Computed values

An O atom (neighbours Ga at 1.90 Å (which has 5 O), In at 2.04 Å (6 O), In at 2.07 Å (5 O); 3.62 Å from the defect) at an O vacancy (charge 0; the missing O was bonded to 1 In and 2 Ga; nearest metals Ga at 1.4 Å, Ga at 2.0 Å, In at 2.1 Å, Ga at 3.4 Å and Ga at 3.4 Å) in amorphous ternary oxide containing indium and gallium in a mole ratio of 1 to 2 was studied in LAK with a full core hole on r2SCAN geometries (remark: such values missed their lab check; a learned potential made the glass), where its O K-edge onset energy relative to that of the same atom in the defect-free cell equals -0.26 eV and its centre-of-gravity shift of the O K-edge absorption spectrum with respect to the same atom in the defect-free cell equals 0.44 eV. Within LAK with a full core hole on r2SCAN geometries, an O atom (neighbours Ga at 1.89 Å (which has 5 O), Ga at 1.90 Å (4 O), Zn at 2.02 Å (4 O), Zn at 2.09 Å (4 O); 3.89 Å from the defect) at an O vacancy (charge +2; the missing O was bonded to 2 Ga and 2 Zn; nearest metals Ga at 2.1 Å, Ga at 2.3 Å, Zn at 2.4 Å, Zn at 2.7 Å and Ga at 3.6 Å) in amorphous ternary oxide containing gallium and zinc in a mole ratio of 2 to 1 (remark: such values missed their lab check; a learned potential made the glass) is found to have an O K-edge onset energy relative to that of the same atom in the defect-free cell of 0.66 eV and a centre-of-gravity shift of the O K-edge absorption spectrum with respect to the same atom in the defect-free cell of 0.14 eV. An O atom (of a hydroxyl; neighbours In at 2.29 Å (which has 6 O), In at 2.40 Å (6 O), In at 2.44 Å (6 O); H at 0.981 Å; 0.98 Å from the defect) at interstitial H (charge +1; as a hydroxyl; nearest metals In at 2.5 Å, In at 2.7 Å, In at 2.9 Å, In at 3.2 Å and In at 3.3 Å) in amorphous In-Ga oxide (In:Ga = 3:1) was studied in LAK with a full core hole on r2SCAN geometries (remark: such values missed their lab check; a learned potential made the glass), where its O K-edge onset energy relative to that of the same atom in the defect-free cell equals 1.91 eV and its centre-of-gravity shift of the O K-edge absorption spectrum with respect to the same atom in the defect-free cell equals 1.25 eV. Within LAK with a full core hole on r2SCAN geometries, an O atom (of a hydroxyl; neighbours Ga at 1.85 Å (which has 4 O), In at 2.11 Å (5 O); H at 1.020 Å; 1.02 Å from the defect) at interstitial H (charge +1; as a hydroxyl; nearest metals In at 2.4 Å, Ga at 2.5 Å, Ga at 2.6 Å, Ga at 2.8 Å and Ga at 3.0 Å) in amorphous In-Ga-Zn-O (In:Ga:Zn = 1:4:1) (remark: such values missed their lab check; a learned potential made the glass) is found to have an O K-edge onset energy relative to that of the same atom in the defect-free cell of 2.37 eV and a centre-of-gravity shift of the O K-edge absorption spectrum with respect to the same atom in the defect-free cell of 1.55 eV. Within r2SCAN with half a core hole, an O atom (neighbours Zn at 2.17 Å (which has 5 O), In at 2.27 Å (5 O), In at 2.28 Å (5 O), In at 2.30 Å (5 O), In at 2.31 Å (6 O); 2.33 Å from the defect) at an O vacancy (charge 0; the missing O was bonded to 3 In; nearest metals In at 1.7 Å, In at 2.3 Å, In at 2.5 Å, In at 3.0 Å and In at 3.2 Å) in amorphous ternary oxide containing indium and zinc in a mole ratio of 2 to 1 (remark: such values missed their lab check; a learned potential made the glass; the structure isn't a minimum in HSE06) is found to have an O K-edge onset energy relative to that of the same atom in the defect-free cell of -0.30 eV and a centre-of-gravity shift of the O K-edge absorption spectrum with respect to the same atom in the defect-free cell of -0.15 eV. Within r2SCAN with half a core hole, an O atom (neighbours Ga at 1.83 Å (which has 4 O), Ga at 1.89 Å (4 O), Ga at 2.14 Å (5 O); 1.45 Å from the defect) at an O vacancy (charge +2; the missing O was bonded to 1 In and 2 Ga; nearest metals Ga at 1.7 Å, Ga at 2.3 Å, In at 2.5 Å, Ga at 3.0 Å and Ga at 3.2 Å) in amorphous ternary oxide containing indium and gallium in a mole ratio of 1 to 5 (remark: such values missed their lab check; a learned potential made the glass) is found to have an O K-edge onset energy relative to that of the same atom in the defect-free cell of -0.40 eV and a centre-of-gravity shift of the O K-edge absorption spectrum with respect to the same atom in the defect-free cell of -0.49 eV. The O atom (of those within 4 Å) whose 1s level changes most at an O vacancy (charge +2) in amorphous In-Ga-Zn oxide (In:Ga:Zn = 1:3:2) was studied in r2SCAN with half a core hole (remark: such values missed their lab check; a learned potential made the glass; some sites include a lasting rearrangement of the glass), where its E_onset(defect) − E_onset(defect-free) for the O K edge of the same atom, averaged over the 5 sites bound to 1 In and 2 Ga equals -0.47 eV, its averaged shift in the absorption threshold energy of the O K edge relative to the same atom without the defect, 6 sites bonded to 1 In, 2 Ga and 1 Zn equals 0.17 eV, its averaged shift in the absorption threshold energy of the O K edge relative to the same atom without the defect, 3 sites bonded to 1 In, 1 Ga and 1 Zn equals -0.70 eV and its averaged shift in the absorption threshold energy of the O K edge relative to the same atom without the defect, 3 sites bonded to 1 In, 1 Ga and 2 Zn equals -0.02 eV. Within r2SCAN with a full core hole, an O atom (neighbours Zn at 1.88 Å (which has 3 O), Ga at 1.94 Å (4 O), Zn at 2.13 Å (5 O), Zn at 2.15 Å (4 O); 2.12 Å from the defect) at an O vacancy (charge +2; the missing O was bonded to 4 Zn; nearest metals Zn at 1.9 Å, Zn at 2.0 Å, Zn at 2.3 Å, Zn at 2.4 Å and Ga at 2.9 Å) in amorphous ternary oxide containing gallium and zinc in a mole ratio of 1 to 5 (remark: such values missed their lab check; a learned potential made the glass) is found to have an O K-edge onset energy relative to that of the same atom in the defect-free cell of -0.20 eV and a centre-of-gravity shift of the O K-edge absorption spectrum with respect to the same atom in the defect-free cell of -0.24 eV. Within r2SCAN with a full core hole, an O atom (neighbours Ga at 1.89 Å (which has 5 O), Ga at 1.91 Å (5 O), Zn at 2.09 Å (4 O), Zn at 2.32 Å (5 O); 3.71 Å from the defect) at an O vacancy (charge +2; the missing O was bonded to 1 Ga and 3 Zn; nearest metals Ga at 2.1 Å, Zn at 2.7 Å, Zn at 2.8 Å, Zn at 2.9 Å and Ga at 3.2 Å) in amorphous ternary oxide containing gallium and zinc in a mole ratio of 1 to 1 (remark: such values missed their lab check; a learned potential made the glass; includes a lasting rearrangement of the glass) is found to have an O K-edge onset energy relative to that of the same atom in the defect-free cell of 0.08 eV and a centre-of-gravity shift of the O K-edge absorption spectrum with respect to the same atom in the defect-free cell of -0.14 eV. An O atom (of a hydroxyl; neighbours Ga at 2.03 Å (which has 5 O), Ga at 2.05 Å (6 O), Ga at 2.28 Å (6 O); H at 0.978 Å; 0.98 Å from the defect) at interstitial H (charge +1; as a hydroxyl; nearest metals Ga at 2.4 Å, Ga at 2.5 Å, In at 2.7 Å, Ga at 2.9 Å and Ga at 3.0 Å) in amorphous In-Ga-Zn-O (In:Ga:Zn = 2:3:1) was studied in r2SCAN with half a core hole (remark: such values missed their lab check; a learned potential made the glass), where its O K-edge onset energy relative to that of the same atom in the defect-free cell equals 1.99 eV and its centre-of-gravity shift of the O K-edge absorption spectrum with respect to the same atom in the defect-free cell equals 0.89 eV. An O atom (neighbours Zn at 1.93 Å (which has 4 O), Zn at 2.04 Å (4 O), In at 2.21 Å (5 O), In at 2.47 Å (6 O); 2.46 Å from the defect) at an O vacancy (charge 0; the missing O was bonded to 2 In and 2 Zn; nearest metals Zn at 1.7 Å, In at 1.8 Å, In at 2.1 Å, Zn at 2.3 Å and Zn at 3.0 Å) in amorphous ternary oxide containing indium and zinc in a mole ratio of 1 to 1 was studied in LAK with a full core hole on r2SCAN geometries (remark: such values missed their lab check; a learned potential made the glass), where its O K-edge onset energy relative to that of the same atom in the defect-free cell equals -0.14 eV and its centre-of-gravity shift of the O K-edge absorption spectrum with respect to the same atom in the defect-free cell equals -0.17 eV. A hydroxyl's O at interstitial H (charge +1) in amorphous ternary oxide containing indium and zinc in a mole ratio of 1 to 3 was studied in r2SCAN with a full core hole (remark: such values missed their lab check; a learned potential made the glass; some sites include a lasting rearrangement of the glass), where its ΔE_onset (O K-edge XAS, same atom with defect minus without, max over 31 sites) equals 2.24 eV, its O K-edge NEXAFS onset shift scatter (1σ, N = 31 sites) equals 0.24 eV, its E_onset(defect) − E_onset(defect-free) for the O K edge of the same atom, averaged over the 6 sites bound to 2 In and 1 Zn equals 1.61 eV, its E_onset(defect) − E_onset(defect-free) for the O K edge of the same atom, averaged over the 4 sites bound to 1 In and 1 Zn equals 1.63 eV, its E_onset(defect) − E_onset(defect-free) for the O K edge of the same atom, averaged over the 8 sites bound to 1 In and 2 Zn equals 1.80 eV and its average defect-induced shift in the absorption onset of the O K edge, same atom with and without the defect, for the 12 absorbing sites bonded to 3 Zn equals 1.72 eV.